DFT results

## Ac3SbS3 (#161)
r2SCAN+rVV10 results
volume: 29 Å³ per atom